DFT results

compound	space group	functional	result
Ba3 Eu1 Ir2 O9	C2/c, monoclinic	r²SCAN	resistivity–mean free path product along the worst axis 258 ×10⁻¹⁶ Ω m²; spin polarization of the current 97 %
Al1 Ca1 Mg1	Imma, orthorhombic	r²SCAN	resistivity–mean free path product along the worst axis 16.1 ×10⁻¹⁶ Ω m²
Nd1 Ni1 Sb2	P4/nmm, tetragonal	r²SCAN	resistivity–mean free path product along the worst axis 42.1 ×10⁻¹⁶ Ω m²
Ge1 Sn2 Y1	P4/mmm, tetragonal	r²SCAN	resistivity–mean free path product along the worst axis 10.6 ×10⁻¹⁶ Ω m²
Ag1 Au6 Sn2	C2/m, monoclinic	r²SCAN	resistivity–mean free path product along the worst axis 19.5 ×10⁻¹⁶ Ω m²
HoCuGe	P63/mmc	r²SCAN	resistivity–mean free path product along the worst axis 81.6 ×10⁻¹⁶ Ω m²
Ge1 Rh6 Ti5	P2/m, monoclinic	r²SCAN	resistivity–mean free path product along the worst axis 49.9 ×10⁻¹⁶ Ω m²
P1 Ta1 V1	Pnma, orthorhombic	r²SCAN	resistivity–mean free path product along the worst axis 13.9 ×10⁻¹⁶ Ω m²
Sr2Pt4InGe3	P-4m2	r²SCAN	resistivity–mean free path product along the worst axis 30.4 ×10⁻¹⁶ Ω m²
N4 Y1 Zr4	I4/m, tetragonal	r²SCAN	resistivity–mean free path product along the worst axis 19.0 ×10⁻¹⁶ Ω m²
O6 Sb1 Y1 Yb2	P2<sub>1</sub>/c, monoclinic	r²SCAN	resistivity–mean free path product along the worst axis 423 ×10⁻¹⁶ Ω m²
Ba1 Cu2 Ga1	P6<sub>3</sub>/mmc, hexagonal	r²SCAN	resistivity–mean free path product along the worst axis 55.9 ×10⁻¹⁶ Ω m²
Au3 Ir1 Mg4	P4/mmm, tetragonal	r²SCAN	resistivity–mean free path product along the worst axis 13.6 ×10⁻¹⁶ Ω m²
Ti4PdAl	P4/mmm	r²SCAN	resistivity–mean free path product along the worst axis 26.9 ×10⁻¹⁶ Ω m²
Ag1 Ca2 Zn7	P-4m2, tetragonal	r²SCAN	resistivity–mean free path product along the worst axis 14.2 ×10⁻¹⁶ Ω m²
La3CuN	Pnma	r²SCAN	resistivity–mean free path product along the worst axis 34.1 ×10⁻¹⁶ Ω m²